BLYP predicts that a (110)-oriented surface of Hf5In3 (space group P4/mmm, no. 123) (4.3 Å thick film) (remark: doubtful) has a mean density of states in a window of roughly ±0.2 eV centred on EF of 1.341 states/eV per atom. HSE06 hybrid DFT predicts that a (101)-oriented surface of Fe4Rh5Cu (space group P4/mmm, no. 123) (11.7 Å thick film) has a total magnetic moment per atom of 1.92 μB per atom. HSE06 hybrid DFT predicts that a (10-11) thin film of Ti2Ta (thickness ≈ 9 Å, Sc substituted for the outermost Ti) has a work function Φ of 3.74 eV. r2SCAN meta-GGA predicts that the neutral V_Hf defect (site 2 of 2) in ordered HfTa0.5Nb0.5O4 (space group Cmm2, no. 35) (24-atom cell, μi = μi(pure element)) (remark: doubtful) has a defect formation energy of 2.36 eV. r2SCAN meta-GGA predicts that Ru3NiAl6 (space group Amm2, no. 38) has a mean density of states in a window of roughly ±0.2 eV centred on EF of 0.345 states/eV per atom. r²SCAN+D3(BJ)-ATM predicts that the Mg_Si defect (site 4 of 5) in 15R-SiC (space group R3m, no. 160) (1 in every 35 substituted) has a total spin moment ms of the cell of 2 Bohr magnetons and a maximum local spin moment of 0.340 Bohr magnetons. SevenNet-l3i5 (machine-learned potential) gives the Zr_Bi defect (site 2 of 2) in Bi3Se4 (space group R-3m, no. 166) (1 in every 12 substituted) (remark: doubtful: it includes the strain energy of another functional's geometry) a substitution energy E_sub of -1.55 eV. PBEsol+DMFT predicts that Co2ZnSi (space group Cmmm, no. 65) has a largest long-lived d-shell local moment in the paramagnetic state of 0.170 Bohr magnetons, a largest instantaneous d-shell magnetic moment of 1.311 Bohr magnetons and an effective mass enhancement of 1.433.